First-principles data

[DFT (r2SCAN)] Ta substituting for Ni at the Σ5 (310)[001] symmetric tilt grain boundary in CsCl-type NiAl, substituting on the most open Ni site, one solute atom per 0.78 nm² (remark: not checked against measurements): segregation energy E_seg (zero: solute substituting in bulk NiAl, negative: bound) = -2.23 eV